r2SCAN gives Cs2HgSn2 (P-42m) a magnetization M of 0.00 μB per atom.
r2SCAN gives Cs2V2O5 (C2/m) a magnetization M of 0.00 μB per atom.